formula	space group	system	theory	result
BaPb2C2O6F2	R-3m	sheet, 2 layers	HSE12s	calculated bandgap 5.03 eV
CdMg2S2Se	Cmc21, #36	-	HSE06	median energy of optical excitations 7.506 eV